{"compound": "Na2TlPS4", "space_group": "I-42m", "method": "HSE", "electron effective mass m* [m_e]": 0.56}
{"compound": "Ca2Ni3Ga", "space_group": "R-3m", "method": "GGA-PBEsol", "remark": "without LO-TO splitting", "highest-frequency Γ mode without LO–TO splitting [cm^-1]": 243}
{"compound": "MgZr2Pt9", "space_group": "P4/mmm", "system": "+2% biaxial strain parallel to (110)", "method": "r²SCAN", "mean atomic volume [Å3/atom]": 16.3}
{"compound": "ScTiCu2Si2", "space_group": "P2_1/m", "method": "PET-OMAD-S (machine-learned potential)", "remark": "without LO-TO splitting", "highest-frequency Γ mode without LO–TO splitting [cm^-1]": 389}
{"compound": "Fe3Ir3Co8", "space_group": "Cmmm", "system": "under uniaxial strain of +3% in the [010] direction, other dimensions fixed", "method": "r²SCAN", "D(E) averaged from about 0.4 eV below to about 0.4 eV above E_F [states/eV per atom]": 0.724, "DOS spin polarization near E_F [%]": -47.23, "highest spin moment of any atom [μ_B]": 3.181, "strain energy [meV per atom]": 8.956, "uniaxial stress (+ tensile, − compressive) [GPa]": 7.729}
{"compound": "LaNd2SnO", "space_group": "P4/mmm", "system": "-1% biaxial strain in the (001) plane", "method": "GGA-PBEsol", "remark": "doubtful: the cells may be in different spin or electronic states, so their differences needn't come from the stated change", "total magnetic moment per atom [μ_B/atom]": 1.58}
{"compound": "TiAg5", "space_group": "P4/mmm", "method": "TM", "theoretical VBM–CBM gap [eV]": 0.00}
{"compound": "Ni5AuIn2", "space_group": "I4/mmm", "system": "on the lattice of CoNi5In2", "method": "WC", "total magnetic moment per atom [μ_B/atom]": 0.05}
{"compound": "PdAuAl2", "space_group": "C2/m", "method": "GGA-PBEsol", "mean atomic volume [Å3/atom]": 15.8}
{"compound": "PtAg3", "space_group": "I4/mmm", "method": "GGA-PBEsol", "D(E) averaged from about 0.2 eV below to about 0.2 eV above E_F [states/eV per atom]": 0.286, "mean carrier speed at the Fermi energy [10⁵ m/s]": 9.409, "Hill-averaged shear modulus G_H [GPa]": 43.85, "Young's modulus (Voigt–Reuss–Hill average) [GPa]": 120.1, "C11 [GPa]": 190.8, "C12 [GPa]": 126.4}
{"compound": "Pt5Cu2Al7", "space_group": "Cmmm", "method": "r²SCAN", "lattice parameter along the a axis [Å]": 4.112, "unit cell dimension b [Å]": 28.80, "lattice constant c [Å]": 3.307, "calculated density [g/cm3]": 10.95, "mean nearest-neighbour (NN) spacing [Å]": 2.617, "minimum first-shell distance around Cu [Å]": 2.603}
{"compound": "HfScRu", "space_group": "Pmmm", "system": "under uniaxial strain of +1.5% in the [010] direction", "method": "MACE-MPA-0 (machine-learned potential)", "strain energy [meV per atom]": 1.735, "uniaxial stress (+ tensile, − compressive) [GPa]": 1.993}